DFT results

RPBE at r²SCAN's lattice predicts that $\mathrm{B_{C}}$–$\mathrm{Mg_{C}}$ in diamond (C) (-1 charge state, C_3v configuration) has an average B–C bond length over 3 bonds to the defect B of 1.515 Å.